DFT results

Compound  Case  Method  Remark  Mixing energy relative to isostructural TiSSe and ZrSSe sheets [meV/atom]
TiZr3S4Se4  atomically thin sheet  GFN1-xTB (tight binding)  doubtful: the cell and its end members may not have kept one structure  -15.96